First-principles data

Mg2ZrTi (P4mm)
functional: r2SCAN meta-GGA
remark: metallic, and in good metals electrons carry most of the heat
electronic thermal conductivity by Wiedemann Franz at 300 K: 29 W/(m K)
bulk over shear modulus: 2.21
longitudinal sound speed: 5.22 km/s
transverse sound speed: 2.77 km/s
mean sound speed: 3.10 km/s
Debye temperature: 333 K
minimum lattice thermal conductivity: 0.78 W/(m K)

Zr2CO (C2/c)
functional: r2SCAN meta-GGA
remark: metallic, and in good metals electrons carry most of the heat
electronic thermal conductivity by Wiedemann Franz at 300 K: 30 W/(m K)
bulk over shear modulus: 1.71
longitudinal sound speed: 7.39 km/s
transverse sound speed: 4.24 km/s
mean sound speed: 4.71 km/s
Debye temperature: 602 K
minimum lattice thermal conductivity: 1.6 W/(m K)

PtCuZn4 (C2/m)
functional: r2SCAN meta-GGA
remark: metallic, and in good metals electrons carry most of the heat
electronic thermal conductivity by Wiedemann Franz at 300 K: 79 W/(m K)
bulk over shear modulus: 3.50
longitudinal sound speed: 4.24 km/s
transverse sound speed: 1.93 km/s
mean sound speed: 2.18 km/s
Debye temperature: 272 K
minimum lattice thermal conductivity: 0.79 W/(m K)

Al5Ir4Rh (P4/mmm)
functional: r2SCAN meta-GGA
remark: metallic, and in good metals electrons carry most of the heat
electronic thermal conductivity by Wiedemann Franz at 300 K: 170 W/(m K)
bulk over shear modulus: 1.88
longitudinal sound speed: 5.78 km/s
transverse sound speed: 3.22 km/s
mean sound speed: 3.59 km/s
Debye temperature: 450 K
minimum lattice thermal conductivity: 1.2 W/(m K)

CaRuRhP2 (I-4m2)
functional: r2SCAN meta-GGA
remark: metallic, and in good metals electrons carry most of the heat
electronic thermal conductivity by Wiedemann Franz at 300 K: 24 W/(m K)
bulk over shear modulus: 1.45
longitudinal sound speed: 6.09 km/s
transverse sound speed: 3.65 km/s
mean sound speed: 4.04 km/s
Debye temperature: 480 K
minimum lattice thermal conductivity: 1.2 W/(m K)

Fe8Mn3Si5 (Pm-3m)
functional: r2SCAN meta-GGA
remark: metallic, and in good metals electrons carry most of the heat
electronic thermal conductivity by Wiedemann Franz at 300 K (PBEsol): 3.9 W/(m K)
bulk over shear modulus: 1.57
longitudinal sound speed: 7.70 km/s
transverse sound speed: 4.52 km/s
mean sound speed: 5.01 km/s
Debye temperature: 678 K
minimum lattice thermal conductivity: 1.9 W/(m K)

LaIrAl6 (P4/mmm)
functional: r2SCAN meta-GGA
remark: metallic, and in good metals electrons carry most of the heat
electronic thermal conductivity by Wiedemann Franz at 300 K: 40 W/(m K)
bulk over shear modulus: 1.71
longitudinal sound speed: 5.71 km/s
transverse sound speed: 3.28 km/s
mean sound speed: 3.64 km/s
Debye temperature: 403 K
minimum lattice thermal conductivity: 0.95 W/(m K)

Sr2PtAgN (P4/mmm)
functional: r2SCAN meta-GGA
remark: metallic, and in good metals electrons carry most of the heat
electronic thermal conductivity by Wiedemann Franz at 300 K: 64 W/(m K)
bulk over shear modulus: 2.00
longitudinal sound speed: 3.96 km/s
transverse sound speed: 2.17 km/s
mean sound speed: 2.42 km/s
Debye temperature: 255 K
minimum lattice thermal conductivity: 0.58 W/(m K)

La8As3SeS4 (R-3m)
functional: r2SCAN+rVV10
remark: metallic, and in good metals electrons carry most of the heat
electronic thermal conductivity by Wiedemann Franz at 300 K (r2SCAN): 27 W/(m K)
bulk over shear modulus: 1.77
longitudinal sound speed: 4.85 km/s
transverse sound speed: 2.75 km/s
mean sound speed: 3.06 km/s
Debye temperature: 303 K
minimum lattice thermal conductivity: 0.64 W/(m K)

SnIn2ZnBa (I4mm)
functional: r2SCAN meta-GGA
remark: metallic, and in good metals electrons carry most of the heat
electronic thermal conductivity by Wiedemann Franz at 300 K: 23 W/(m K)
bulk over shear modulus: 1.71
longitudinal sound speed: 3.45 km/s
transverse sound speed: 1.98 km/s
mean sound speed: 2.20 km/s
Debye temperature: 216 K
minimum lattice thermal conductivity: 0.45 W/(m K)

Sn4P3 (R-3m)
functional: r2SCAN meta-GGA
remark: metallic, and in good metals electrons carry most of the heat
electronic thermal conductivity by Wiedemann Franz at 300 K: 34 W/(m K)
bulk over shear modulus: 1.33
longitudinal sound speed: 4.34 km/s
transverse sound speed: 2.66 km/s
mean sound speed: 2.94 km/s
Debye temperature: 306 K
minimum lattice thermal conductivity: 0.66 W/(m K)

YPt5Al2 (I4/mmm)
functional: r2SCAN meta-GGA
remark: metallic, and in good metals electrons carry most of the heat
electronic thermal conductivity by Wiedemann Franz at 300 K: 71 W/(m K)
bulk over shear modulus: 2.57
longitudinal sound speed: 4.43 km/s
transverse sound speed: 2.24 km/s
mean sound speed: 2.52 km/s
Debye temperature: 299 K
minimum lattice thermal conductivity: 0.79 W/(m K)

CaZn5 (P6/mmm)
functional: r2SCAN meta-GGA
remark: metallic, and in good metals electrons carry most of the heat
electronic thermal conductivity by Wiedemann Franz at 300 K: 60 W/(m K)
bulk over shear modulus: 1.54
longitudinal sound speed: 4.78 km/s
transverse sound speed: 2.82 km/s
mean sound speed: 3.12 km/s
Debye temperature: 362 K
minimum lattice thermal conductivity: 0.88 W/(m K)

Sc5CS4 (I4/m)
functional: r2SCAN meta-GGA
remark: metallic, and in good metals electrons carry most of the heat
electronic thermal conductivity by Wiedemann Franz at 300 K: 30 W/(m K)
bulk over shear modulus: 1.45
longitudinal sound speed: 7.51 km/s
transverse sound speed: 4.50 km/s
mean sound speed: 4.98 km/s
Debye temperature: 579 K
minimum lattice thermal conductivity: 1.4 W/(m K)

Al2Y6C (Fm-3m)
functional: r2SCAN meta-GGA
remark: metallic, and in good metals electrons carry most of the heat
electronic thermal conductivity by Wiedemann Franz at 300 K: 9.2 W/(m K)
bulk over shear modulus: 1.35
longitudinal sound speed: 5.29 km/s
transverse sound speed: 3.23 km/s
mean sound speed: 3.57 km/s
Debye temperature: 361 K
minimum lattice thermal conductivity: 0.76 W/(m K)

antifluorite Ir2P
functional: r2SCAN meta-GGA
remark: metallic, and in good metals electrons carry most of the heat
electronic thermal conductivity by Wiedemann Franz at 300 K: 190 W/(m K)
bulk over shear modulus: 2.94
longitudinal sound speed: 5.22 km/s
transverse sound speed: 2.53 km/s
mean sound speed: 2.84 km/s
Debye temperature: 349 K
minimum lattice thermal conductivity: 0.97 W/(m K)

InPt7 (Fm-3m)
functional: r2SCAN meta-GGA
remark: metallic, and in good metals electrons carry most of the heat
electronic thermal conductivity by Wiedemann Franz at 300 K: 47 W/(m K)
bulk over shear modulus: 4.41
longitudinal sound speed: 4.03 km/s
transverse sound speed: 1.68 km/s
mean sound speed: 1.90 km/s
Debye temperature: 226 K
minimum lattice thermal conductivity: 0.66 W/(m K)

ZrPd2Si2 (I4/mmm)
functional: r2SCAN meta-GGA
remark: metallic, and in good metals electrons carry most of the heat
electronic thermal conductivity by Wiedemann Franz at 300 K: 35 W/(m K)
bulk over shear modulus: 2.75
longitudinal sound speed: 5.82 km/s
transverse sound speed: 2.88 km/s
mean sound speed: 3.23 km/s
Debye temperature: 383 K
minimum lattice thermal conductivity: 1.0 W/(m K)

ScZn2Si (P4/mmm)
functional: r2SCAN meta-GGA
remark: metallic, and in good metals electrons carry most of the heat
electronic thermal conductivity by Wiedemann Franz at 300 K: 74 W/(m K)
bulk over shear modulus: 1.34
longitudinal sound speed: 5.98 km/s
transverse sound speed: 3.66 km/s
mean sound speed: 4.04 km/s
Debye temperature: 480 K
minimum lattice thermal conductivity: 1.2 W/(m K)

CuNi (P4/nmm)
functional: r2SCAN meta-GGA
remark: metallic, and in good metals electrons carry most of the heat
electronic thermal conductivity by Wiedemann Franz at 300 K (PBEsol): 240 W/(m K)
bulk over shear modulus: 2.42
longitudinal sound speed: 5.62 km/s
transverse sound speed: 2.90 km/s
mean sound speed: 3.25 km/s
Debye temperature: 435 K
minimum lattice thermal conductivity: 1.3 W/(m K)

B1 YP
functional: r2SCAN meta-GGA
remark: metallic, and in good metals electrons carry most of the heat
electronic thermal conductivity by Wiedemann Franz at 300 K: 19 W/(m K)
bulk over shear modulus: 1.40
longitudinal sound speed: 6.37 km/s
transverse sound speed: 3.86 km/s
mean sound speed: 4.26 km/s
Debye temperature: 447 K
minimum lattice thermal conductivity: 0.97 W/(m K)

Zr2Si (P-62m)
functional: r2SCAN meta-GGA
remark: metallic, and in good metals electrons carry most of the heat
electronic thermal conductivity by Wiedemann Franz at 300 K: 17 W/(m K)
bulk over shear modulus: 1.73
longitudinal sound speed: 6.27 km/s
transverse sound speed: 3.58 km/s
mean sound speed: 3.98 km/s
Debye temperature: 438 K
minimum lattice thermal conductivity: 1.0 W/(m K)

Nb2CAs MAX phase (P63/mmc)
functional: r2SCAN meta-GGA
remark: metallic, and in good metals electrons carry most of the heat
electronic thermal conductivity by Wiedemann Franz at 300 K: 41 W/(m K)
bulk over shear modulus: 1.66
longitudinal sound speed: 7.03 km/s
transverse sound speed: 4.06 km/s
mean sound speed: 4.51 km/s
Debye temperature: 552 K
minimum lattice thermal conductivity: 1.4 W/(m K)
lab value: Debye temperature 520 K (211 MAX phase, calorimetric)

Al4Ir5Ta (P4/mmm)
functional: r2SCAN meta-GGA
remark: metallic, and in good metals electrons carry most of the heat
electronic thermal conductivity by Wiedemann Franz at 300 K: 150 W/(m K)
bulk over shear modulus: 1.78
longitudinal sound speed: 5.55 km/s
transverse sound speed: 3.14 km/s
mean sound speed: 3.49 km/s
Debye temperature: 433 K
minimum lattice thermal conductivity: 1.1 W/(m K)